Simulation summary

SrRhP in Pnma / r2SCAN+rVV10 / shear modulus: 22 GPa / Young's modulus: 58 GPa
Y3MgC in Pm-3m / r²SCAN / shear modulus: 51 GPa / Young's modulus: 122 GPa
Mo2Ba3O7 in I4/mmm, tetragonal / r2SCAN+U / shear modulus: 67 GPa / Young's modulus: 172 GPa
ZnLaCsTe3 in Cmcm, orthorhombic / r2SCAN+rVV10 / shear modulus: 11 GPa / Young's modulus: 27 GPa
SnNb2O6 in C2/c / r2SCAN+rVV10 / shear modulus: 61 GPa / Young's modulus: 156 GPa
Nb3TiO6 in R-3, rhombohedral / r2SCAN+U+rVV10 / shear modulus: 79 GPa / Young's modulus: 205 GPa
CdCu2SiTe2Se2 in C2, monoclinic / r2SCAN+rVV10 / shear modulus: 24 GPa / Young's modulus: 65 GPa
SmTaN2 in P63/mmc / r²SCAN / shear modulus: 154 GPa / Young's modulus: 385 GPa
SnNa in I41/acd, tetragonal / r²SCAN / shear modulus: 12 GPa / Young's modulus: 30 GPa
CrFeY2O6 in P21/c, monoclinic / r2SCAN+U / shear modulus: 98 GPa / Young's modulus: 253 GPa
SnHfSc in P63/mmc, hexagonal / r²SCAN / shear modulus: 49 GPa / Young's modulus: 126 GPa
ordered Mg0.5Cd0.5SiP2 in I-4, tetragonal / r2SCAN+rVV10 / shear modulus: 40 GPa / Young's modulus: 103 GPa
ordered Mg0.4Cd0.6Te0.2S0.8 in Cmc21, orthorhombic / r²SCAN / shear modulus: 18 GPa / Young's modulus: 48 GPa
Cu2TmGe2 in I4/mmm, tetragonal / r2SCAN+rVV10 / shear modulus: 62 GPa / Young's modulus: 160 GPa
CsDyZnTe3 in Cmcm / r2SCAN+rVV10 / shear modulus: 15 GPa / Young's modulus: 37 GPa
Sr6BiAlB6O18 in R-3, rhombohedral / r²SCAN / shear modulus: 46 GPa / Young's modulus: 117 GPa
FeNa4O4 in P-1, triclinic / r2SCAN+U / shear modulus: 30 GPa / Young's modulus: 77 GPa
Hf2Pd2In in P4/mbm / GGA-PBEsol / shear modulus: 59 GPa / Young's modulus: 157 GPa
GaCuI4 in I-4, tetragonal / r²SCAN / shear modulus: 7 GPa / Young's modulus: 17 GPa
Cs2KTaO8 in I-42m, tetragonal / r²SCAN / shear modulus: 8 GPa / Young's modulus: 23 GPa
Ba3LaO4 in C2/m / r2SCAN+rVV10 / shear modulus: 45 GPa / Young's modulus: 114 GPa
BiHg2La in P4/mmm, tetragonal / r²SCAN / shear modulus: 21 GPa / Young's modulus: 55 GPa
Fe12Ce2P7 in P-6, hexagonal / r²SCAN / shear modulus: 113 GPa / Young's modulus: 269 GPa
W3P in I-42m, tetragonal / r²SCAN / shear modulus: 116 GPa / Young's modulus: 309 GPa